First-principles data

intermetallic CaPdSn2 (space group Cmcm, #63)
functional: r2SCAN
mean Bader atomic volume of calcium: 14.6 Å³
mean Bader atomic volume of palladium: 23.3 Å³
mean Bader atomic volume of tin: 27.5 Å³

yttrium monosilicide (space group Cmcm, #63)
functional: r2SCAN
bulk elastic modulus: 89 GPa

SrLuCuSe2S (space group Cmcm, #63)
functional: r2SCAN
energy spacing of the two uppermost valence bands: 0.01 eV

palladium gallium telluride Pd8Ga2Te (space group C2/m, #12)
functional: r2SCAN
L* value: 79
CIE 1976 a* coordinate: 0.00
yellowness (b*): 5
CIELAB chroma C*: 5

CeGa (space group Cmcm)
functional: r2SCAN
Im ε_inter at ħω = 3 eV: 9.0
Im ε_inter at ħω = 5 eV: 9.7

Ca2Ni4RuGe3 (space group P-4m2)
functional: r2SCAN
mean Bader atomic volume of calcium: 12.7 Å³
mean Bader atomic volume of nickel: 14.9 Å³
mean Bader atomic volume of ruthenium: 19.0 Å³
mean Bader atomic volume of germanium: 18.5 Å³

BaTi(PO4)2 (space group P-3m1, #164)
functional: r2SCAN
oxygen 2p occupation number per atom: 5.0
band center ε_2p − E_VBM of occupied O states: -2.72 eV

calcium manganese indium oxide Ca2MnInO5 (space group P2_1, #4)
functional: HSE06
calculated energy gap: 3.15 eV

Fe6IrGe (space group R-3m)
functional: r2SCAN
Ir-projected spin moment magnitude from a calculation with spin-orbit coupling: 0.94 μ_B
total spin mag. moment incl. SO coupling: 17.32 μB per formula unit

Sc14MgZr (space group Amm2)
functional: r2SCAN
μ_0M_s: 0.061 T
Fermi-level spin polarization: 3 %

Cs2CaAt2Cl2 (space group I4/mmm, #139)
functional: r2SCAN+rVV10
cesium 5p occupation number per atom: 6.0
band center ε_5p − E_VBM of occupied Cs states: -7.17 eV
astatine 6p occupation number per atom: 5.7
band center ε_6p − E_VBM of occupied At states: -0.54 eV
chlorine 3p occupation number per atom: 5.8
band center ε_3p − E_VBM of occupied Cl states: -2.65 eV

Ba2SrSeO6 (space group Fm-3m, #225)
functional: r2SCAN shifted to the HSE06 gap
energy at which direct absorption first reaches 10 per micrometre: 5.94 eV
589 nm absorption coefficient due to k-conserving transitions: 0.00 per μm
ideal solar cell efficiency for a 0.5 μm thick absorber with direct absorption only: 0.0 %

intermetallic Ni3Pd2Ga8 (space group Cmmm, #65)
functional: r2SCAN
intensity reflection coefficient at 450 nm: 50 %
intensity reflection coefficient at 550 nm: 52 %
intensity reflection coefficient at 633 nm: 58 %
intensity reflection coefficient at 650 nm: 61 %

ErYO2(OH)2 (space group Pm, #6)
functional: r2SCAN
erbium 5d occupation number per atom: 1.2
band center ε_5d − E_VBM of occupied Er states: -2.34 eV
yttrium 4d occupation number per atom: 1.2
band center ε_4d − E_VBM of occupied Y states: -2.30 eV
oxygen 2p occupation number per atom: 5.0
band center ε_2p − E_VBM of occupied O states: -2.12 eV

intermetallic HfNi9Al2 (space group P4/mmm, #123)
functional: r2SCAN
total spin mag. moment incl. SO coupling: 1.36 μB per formula unit

La2CuSbS6 (space group P21/c)
functional: r2SCAN
elastic constant C44: 41.3 GPa
elastic constant C55: 28.1 GPa
elastic constant C66: 20.4 GPa
elastic constant C15: 5.3 GPa
elastic constant C25: 3.9 GPa
elastic constant C35: -0.4 GPa

Sr4Sb2S (space group Cmce, #64)
functional: r2SCAN+rVV10
elastic constant C44: 19.0 GPa
elastic constant C55: 31.5 GPa
elastic constant C66: 14.8 GPa

C12H10CoN8 (space group P-1)
functional: r2SCAN+rVV10
mean Bader atomic volume of cobalt: 9.5 Å³
mean Bader atomic volume of carbon: 10.6 Å³
mean Bader atomic volume of nitrogen: 13.2 Å³
mean Bader atomic volume of hydrogen: 5.9 Å³

BaBAsS4 (space group Pnma, #62)
functional: r2SCAN+rVV10
barium 5p occupation number per atom: 6.0
band center ε_5p − E_VBM of occupied Ba states: -11.91 eV
boron 2p occupation number per atom: 2.3
arsenic 4s occupation number per atom: 1.8
band center ε_4s − E_VBM of occupied As states: -9.72 eV
arsenic 4p occupation number per atom: 2.7

intermetallic YAu2Cd (space group Fm-3m, #225)
functional: r2SCAN
shortest Au–Cd bond length: 3.00 angstrom
shortest Y–Au bond length: 3.00 angstrom

platinum ditelluride (space group Cmcm, #63)
functional: r2SCAN+rVV10
real part of the dielectric function at 633 nm: -6.5
absorptive part ε_2 of the complex permittivity for 633 nm light: 22

intermetallic SrAg3Al3 (space group P2_1/m, #11)
functional: r2SCAN
atomic volume: 20.6 Å^3/atom

barium nickel carbide Ba2NiC2 (space group P-3m1, #164)
functional: r2SCAN
μ_0M_s: 0.12 T
Fermi-level spin polarization: 15 %

intermetallic Mg7Al3 (space group C2/m, #12)
functional: r2SCAN
hyperbolic bandwidth: 0.00 eV
average interband dielectric loss factor ε″ over the 800–2500 nm band: 69